DFT results

Q: What does PBEsol give for the band of the symmetric C-H stretch of CH3 bonded to C (2 modes per cell) at the reacting site after the step O-H* + Hf(MeCp)2Me(OMe) → O-Hf(MeCp)2(OMe)* + CH4 on α-cristobalite SiO2(101) surface with 4.9 single silanol groups per nm² (slab model with a cell area of 1.6 nm²) (remark: not checked against measurements; the product may have lower forms)?
A: The infrared intensity per cell for polarization perpendicular to the surface is 4.9 km/mol.

Task: estimate the PBEsol result for the band of the wag of SiH2 bonded to Cl and Si (one mode per cell) at the reacting site after the step SiH3Cl(g) → SiH2Cl* + H* (at the two atoms of one dimer (bare Si and bare Si)) on clean Si(001)-(2×1) surface (slab model with a cell area of 2.4 nm²) (remark: not checked against measurements; the product may have lower forms; rough, from few k-points).
Answer: absolute IR intensity A per cell (E ∥ surface, both directions summed) 130 km/mol

Task: estimate the rev-vdW-DF2 result for the band of the antisymmetric N-H stretch of hydrogen-bonded NH2 bonded to Si (one mode per cell) at the reacting site after the step N-H* + MoF6 → N-MoF5* + HF on β-Si3N4(0001) with 6.0 NH2 and 6.0 NH per nm² (1.5 nm² cell) (remark: not checked against measurements; the product may have lower forms).
Answer: infrared intensity per cell for polarization perpendicular to the surface 10 km/mol

Task: estimate the r2SCAN+rVV10 result for the band of the antisymmetric deformation of CH3 bonded to O (6 modes per cell) at the reacting site after the step O-H* + Hf(OMe)4 → O-Hf(OMe)3* + MeOH on hydroxylated α-Al2O3(0001), with 15.3 bridging OH per nm² (1.4 nm² cell) (remark: not checked against measurements; the product may have lower forms).
Answer: infrared intensity per cell for polarization perpendicular to the surface 5.3 km/mol

Task: estimate the PBEsol result for the band of the antisymmetric C-H stretch of CH3 bonded to C (6 modes per cell) at the reacting site after the step O-H* + Hf(NEtMe)4 → O-Hf(NEtMe)3* + HNEtMe on 2×1-reconstructed (100) face of germanium with each row consisting of identically oriented OH–Ge–Ge–H dimers (slab model with a cell area of 1.3 nm²) (remark: not checked against measurements; the product may have lower forms).
Answer: infrared intensity per cell for polarization perpendicular to the surface 45 km/mol

Q: What does PBEsol give for the band of the bend of NH bonded to Al and Hf (the higher in wavenumber of 2 such; one mode per cell) at the reacting site after the step N-H* + HfCl4 → N-HfCl3* + HCl on AlN(10-10) with 1 ML NH2 atop surface Al and 1 ML H atop surface N (one per site) (slab model with a cell area of 0.9 nm²) (remark: not checked against measurements; the product may have lower forms; rough, from few k-points)?
A: The absolute IR intensity A per cell (E ∥ surface, both directions summed) is 280 km/mol.

Q: What does rev-vdW-DF2 give for the band of the O-H stretch of hydrogen-bonded OH bonded to two Hf (one mode per cell) at the reacting site after the step O-H* + SiMe3(NMe2) → O-SiMe3* + HNMe2 on hydroxylated monoclinic HfO2(-111), with 2.3 terminal OH and 2.3 bridging OH per nm² (1.3 nm² cell) (remark: not checked against measurements; the product may have lower forms)?
A: The infrared intensity per cell for polarization perpendicular to the surface is 23 km/mol.